Computed values

crystal & space group & case & theory & remark & result \\
\hline
single Al atom on suspended pristine single-layer h-BN, 4% biaxial tension applied & - & - & rev-vdW-DF2 on r²SCAN+rVV10 geometries & not checked against measurements & energy barrier for passing through the monolayer from the landing site 5.00 eV \\
CaF2 & Fm-3m & Cl migration by the vacancy mechanism, path: the lowest for long-range travel, on F's site, paired with a vacancy of F, charge +1 & HSE06 & not checked against measurements & lowest eigenvalue of the saddle-point elastic dipole tensor relative to the orientation-averaged ground state (positive for lattice expansion) -0.7 eV; middle eigenvalue of ΔP = P_saddle − ⟨P_ground state⟩, with ⟨ ⟩ the average over orientations (positive for lattice expansion) 0.9 eV; maximum eigenvalue of the elastic dipole difference P_saddle − ⟨Pgs⟩, with ⟨ ⟩ the average over orientations (positive = expansive) 6.2 eV \\
AlMe2(OiPr) adsorbed on bare rutile SnO2(110) & - & molecular adsorption, coverage 0.78 nm⁻² & RPBE-D3//r²SCAN+rVV10 & not checked against measurements; the gap nearly closes, so it's sensitive to the cell and method; depends on the slab's thickness; counts from the monomer, though the vapour can be largely dimers; at best metastable, as a reacted form is lower in r2SCAN+rVV10 & ΔE_ads (negative means binding) -2.78 eV \\
HCl on Cl-covered, Si-terminated TiSi2(111) (C54 phase, Cl coverage 7.3 nm⁻²) & - & surface cell area 1.36 nm² & r²SCAN+rVV10//rev-vdW-DF2 & the same calculation in rev-vdW-DF2 missed its lab check on clean surfaces; the surface itself rearranges; the layer rearranges into a lower form than its reference; the layer has a lower arrangement that the search missed; may include a further rebuilding of the surface & binding energy to the surface (negative if bound) -0.27 eV; change in adsorbate binding energy from the clean surface (positive = weakened, negative = strengthened) -0.05 eV \\
perovskite-phase RbTaO3 & - & stress-free, space group Pm-3m, pseudocubic axes a ≤ b ≤ c & LDA & this method missed its lab check & unit-cell edge length a 3.996 Å; lattice constant b 3.996 Å; c lattice parameter 3.996 Å; V_cell/Z 63.80 Å^3 \\
isolated system of one neutral beryllium atom and one neutral nitrogen atom & - & b = 0 trajectory on the lowest electronic state found, as a function of relative translational energy & scalar-relativistic r²SCAN & not checked against measurements & distance of closest approach r0 at E = 1000 eV 0.170 Å; distance of closest approach r0 at E = 3000 eV 0.0836 Å \\
InGaZnO4:Si (R3m) at a doping concentration of 7.7×10²⁰ cm⁻³ (6.25% of Ga replaced) & - & gallium and zinc occupying different crystal layers, neutral dopant superlattice, r2SCAN cell parameters of the undoped host, SOC excluded & LAK on r²SCAN geometries & not checked against measurements & EF − EC (undoped host with the same number of electrons in jellium) 0.973 eV \\
first intermediate of Si–O bond scission in Si(OSiH3)2F-OSiH3 (SiO2 cluster model) by H3PO4 in water & - & 3 further explicit waters, etchant at 1 mol/L, associative path; at this point: adduct & ωB97M-V/SMD//B3LYP-D4 & - & WBI(Si–O_leaving) 0.71; IAO partial charge of the central Si 1.90 e; IAO partial charge of the leaving oxygen atom -1.01 e \\
OH-terminated amorphous Al2O3 (7.2 OH nm⁻²) & - & C atom (bonded to H, 2 C and Hf; one of 10 alike) of intact adsorbed HfCp2Cl2, adsorbed at a surface density of 0.90 × 10¹⁴ per cm² & r²SCAN ΔSCF on r²SCAN+rVV10 geometries & not checked against measurements; one small patch, and a learned potential made the glass; the surface is metastable, as it has a lower form & core-level C 1s binding-energy shift (relative to C bonded to H, 2 C and Hf in gaseous HfCp2Cl2) -0.88 eV; initial-state part of the C 1s shift (relative to C bonded to H, 2 C and Hf in gaseous HfCp2Cl2) -0.14 eV; final-state (screening) part of the C 1s shift (relative to C bonded to H, 2 C and Hf in gaseous HfCp2Cl2) -0.74 eV \\
Mg at the coincidence interface of Ru(0001) with β-Si3N4(0001) & - & most stable site, one solute atom per 1.58 nm², matched at 25:3 surface cells, rotated by 30°, Si3N4 strained by 2.6% and 2.6% & r2SCAN & an idealized interface, with no sites tried inside the Si3N4 & smallest Mg-N spacing around the Mg solute 2.21 Å; smallest Mg-Ru spacing around the Mg solute 2.80 Å; smallest Mg-Si spacing around the Mg solute 2.82 Å; Bader charge of the Mg solute 1.72 e; V_Voronoi of the Mg solute 14.3 Å^3 \\
OH-terminated amorphous SiO2 (4.1 OH nm⁻²) & - & Si atom (in C5H15N2Si; bonded to 2 N and C, and to O of the surface) of the adsorbed product of the step O-H* + SiMe2(NMe2)2 → O-SiMe(NMe2)2* + CH4, adsorbed at a surface density of 0.69 × 10¹⁴ per cm² & HSE06 ΔSCF on r²SCAN+rVV10 geometries & not checked against measurements; one small patch, and a learned potential made the glass; the surface is metastable, as it has a lower form; the product may have lower forms & Si 2p3/2 CLS w.r.t. Si coordinated to 2 N and 2 C in the free Me2Si(NMe2)2 molecule 1.12 eV \\
O-covered Ir(111) (0.25 ML, fcc sites, 2×2) & - & C atom (bonded to 3 H and Si; one of 3 alike) of intact adsorbed SiMe3(OMe), adsorbed at a surface density of 0.98 × 10¹⁴ per cm² & PBEsol ΔSCF on r²SCAN+rVV10 geometries & not checked against measurements; a bond of the surface opens; the hole is probably overscreened in this small cell & core-level C 1s binding-energy shift (relative to C bonded to 3 H and Si in gaseous SiMe3(OMe), after adding the adsorbate-free surface's work function) 0.25 eV \\
c-silicon & - & arsenic substitutional (As_Si), charge-state-specific ground-state geometry & r2SCAN & - & diagonal component of the isotropic elastic dipole tensor, P11 = P22 = P33 (charge state +1, EF at VBM, positive for lattice expansion) 1.5 eV \\
gaseous pyrrolidine & - & C atom (bonded to 2 H and 2 C; one of 2 alike), isolated molecule & HSE06 ΔSCF on r²SCAN+rVV10 geometries & - & carbon 1s ionisation energy referred to the vacuum level and calibrated against one measured line 290.49 eV; C 1s BE shift from C with 4 bonded H neighbors in CH4 vapor -0.35 eV \\
gas-phase dissociation Hf(NMe2)(OH)2 → Hf(NMe2)(OH) + OH & - & - & B2GP-PLYP-D3(BJ)//ωB97X-D3(BJ) & not checked against measurements & bond dissociation energy (BDE) at 0 K 5.48 eV \\
Ru2Si & Pnma, orthorhombic & oxygen atom occupying a silicon lattice site (O_Si) & PBEsol & not checked against measurements & formation energy relative to the most stable O site in the extreme Ru-rich limit, where a native defect has zero formation energy 0.56 eV; formation energy relative to the most stable O site in the extreme Si-rich limit, where a native defect has zero formation energy 2.01 eV; formation energy relative to the most stable O site, at the midpoint of the chemical potential range 1.24 eV \\